Calculated properties

B3LYP-D4/C-PCM run on first transition state for Sn-O bond cleavage by F⁻ in the SnO2 cluster model Sn(OH)3-OSn(OH)3 in water, 3 further explicit waters, etchant at 1 mol/L, a path on which the metal first binds the new group; at this point: Sn-F forms and H transfer finished: Sn–O distance to the leaving group = 2.141 angstrom, imaginary frequency (absolute value) = 54 cm^-1, length of the partially formed Sn-F bond = 3.168 angstrom, angle between the incoming and leaving groups at the reaction center = 89 deg